At the r2SCAN level, C4H8N2O6U (space group C2/c) shows an E$_{g}$ (r2SCAN, no SOC) of 1.65 eV.
According to r2SCAN, rhombohedral LaMgCu$_{17}$ (space group R3m) has a La 5d electron count per atom (filled states) of 2.5, a centroid of the occupied La 5d PDOS (E$_{F}$ = 0) of -3.21 eV, a La 4f electron count per atom (filled states) of 0.2, a centroid of the occupied La 4f PDOS (E$_{F}$ = 0) of -2.45 eV, a Cu 3d electron count per atom (filled states) of 9.8 and a centroid of the occupied Cu 3d PDOS (E$_{F}$ = 0) of -3.16 eV.
According to r2SCAN, orthorhombic Ca$_{3}$Pd$_{4}$Si$_{4}$ (space group Immm) (remark: metallic, and in good metals electrons carry most of the heat) has a Pugh's ductility index (B/G) of 2.43, a longitudinal speed of sound of 5.35 km s⁻¹, a transverse sound velocity of 2.76 km s⁻¹, a mean sound velocity v$_{m}$ of 3.09 km s⁻¹, a Debye temperature of 343 K and an amorphous limit of the lattice thermal conductivity of 0.84 W/mK.
According to r²SCAN+rVV10, rhombohedral La$_{8}$Ir$_{3}$PtTe$_{4}$ (space group R$\bar{3}$m) has a La 5d partial density of states at the Fermi level per eV per La atom of 0.99, a La 4f partial density of states at the Fermi level per eV per La atom of 0.097, an Ir 5d partial density of states at the Fermi level per eV per Ir atom of 0.11, a Pt 5d partial density of states at the Fermi level per eV per Pt atom of 0.058, a Te 5s partial density of states at the Fermi level per eV per Te atom of 0.016 and a Te 5p partial density of states at the Fermi level per eV per Te atom of 0.23.